r²SCAN predicts that CaHf2N3(131) (C2/m) has an E_vac − EF of 1.7 eV.